| formula | system | functional | remark | result |
|---|---|---|---|---|
| amorphous InGaZnO4 of low density (5.53 g/cm³) | O atom (bonded to 2 In and 1 Ga; 3.24 Å from the defect) at interstitial H (charge +1; as a hydroxyl; nearest metals In at 2.5 Å, Zn at 2.6 Å, In at 2.6 Å, Zn at 2.7 Å and Ga at 2.9 Å) | DFT-r2SCAN | such values missed their lab check; a learned potential made the glass; includes a lasting rearrangement of the glass | electric quadrupole coupling constant C_Q of the O-17 nucleus 4.65 MHz; η (EFG) 0.32 |
| non-crystalline In–Ga–Zn oxide with [In]:[Ga]:[Zn] = 4:2:3 | O atom (bonded to 1 In and 1 Ga; to 2 In and 1 Ga without the defect; 2.72 Å from the defect) at interstitial H (charge -1; as H on metal; nearest metals In at 1.7 Å, In at 2.1 Å, Zn at 2.9 Å, Ga at 3.0 Å and In at 3.1 Å) | DFT-r2SCAN | such values missed their lab check; a learned potential made the glass; usually not the lowest form at this charge | electric quadrupole coupling constant C_Q of the O-17 nucleus 4.18 MHz; η (EFG) 0.75 |
| non-crystalline In–Ga–Zn oxide with [In]:[Ga]:[Zn] = 3:1:2 | O atom (bonded to 1 In, 1 Ga and 2 Zn; to 1 In, 1 Ga and 1 Zn without the defect; 3.52 Å from the defect) at interstitial H (charge +1; as a hydroxyl; nearest metals Zn at 2.4 Å, In at 2.7 Å, In at 2.7 Å, In at 2.7 Å and Ga at 3.4 Å) | DFT-r2SCAN | such values missed their lab check; a learned potential made the glass | electric quadrupole coupling constant C_Q of the O-17 nucleus 3.03 MHz; η (EFG) 0.58 |
| non-crystalline In–Ga–Zn oxide with [In]:[Ga]:[Zn] = 1:2:1 | O atom (bonded to 1 In, 1 Ga and 1 Zn; to 1 In, 2 Ga and 1 Zn without the defect; 2.27 Å from the defect) at an O vacancy (charge +2; the missing O was bonded to 1 Ga and 3 Zn; nearest metals Zn at 2.2 Å, Zn at 2.4 Å, Ga at 2.7 Å, Zn at 2.9 Å and In at 3.5 Å) | HSE06 on r2SCAN geometries | such values missed their lab check; a learned potential made the glass | electric quadrupole coupling constant C_Q of the O-17 nucleus 5.02 MHz |
| non-crystalline In–Ga–Zn oxide with [In]:[Ga]:[Zn] = 2:2:1 | O atom (bonded to 1 In, 1 Ga and 2 Zn at 1.89 to 2.39 Å), defect-free, quenched sample 4 | DFT-r2SCAN | such values missed their lab check; a learned potential made the glass | electric quadrupole coupling constant C_Q of the O-17 nucleus -2.34 MHz; η (EFG) 0.15 |